We ran PBEsol on a (11-20) film of NbN (about 7 Å thick, with Ta for the outermost Nb) and found that its electron work function is 4.5 eV.
When CO6SiTi (P2, No. 3) is calculated with PBE, the formation energy is -2.2 eV per atom.
We ran LDA+SOC on a sheet of GeSb2SeTe3 (R3m) (1 layer) (remark: doubtful) and found that its electron work function is 4.7 eV.
We ran PBE+D3(BJ) on a 2D slab of GaInSSe (P63mc, No. 186) (4 layers) and found that its mean NN distance is 2.512 angstrom, its geometric thickness (center to center of the outermost atoms) is 29.27 angstrom and its average interlayer distance d is 8.075 angstrom.